Computed values

Formula, Symmetry, Case, Functional, Remark, Result, experiment
Fe5NiO8, R-3m, -, DFT (PBE), not the ground state; doubtful, density of states N(E) averaged over approximately EF ± 0.4 eV 1.063 states/eV per atom, -
Ge3Sb2S3Te3, "Cm, #8", ε_biax = +1.5% in the (100) plane, SevenNet-l3i5 (machine-learned potential), -, cell volume per atom 29.2 Å^3/atom, -
Nb2WMoS6Se2, -, "sheet, strained +1.5% along both in-plane axes", DFT (PBEsol), -, work function 5.98 eV, -
Hf2TiSiO8, "I-4m2, #119", uniaxial strain ∥ [110]: -1.2%, DFT (PBEsol), -, unit-cell edge length a 6.633 Å; lattice parameter c 6.153 Å; calculated density 6.883 g cm⁻³; mean NN distance 1.775 Å; longest Hf–X distance (X = first-shell neighbor) 2.332 Å; avg. transverse strain εT 0.446 %, -
trigonal BaSi2, P-3m1, -, DFT (PBE), -, lowest Γ-point phonon frequency excluding acoustic modes (imaginary reported as negative) 135.9 cm-1, -
ZrTa2Nb3N6, Cm, +1.5% uniaxial strain along [001], vdW-DF-cx, -, density of states N(E) averaged over approximately EF ± 0.4 eV 0.278 states/eV per atom, -
titanium diselenide, -, "sheet, strained +0.5% along both in-plane axes", DFT (PBE), -, density of states N(E) averaged over approximately EF ± 0.2 eV 0.261 states/eV per atom; strain-induced change in total energy -0.047 meV atom⁻¹; mean in-plane stress (σxx + σyy)/2 (negative in compression) 0.359 N/m, -
V3Ge, Pm-3m, -, DFT (PBEsol), -, formation enthalpy -0.25 eV atom⁻¹, "V3Ge (cubic, Pm-3n): formation enthalpy -141.2 kJ/mol, or -0.3659 eV/atom (298 K)"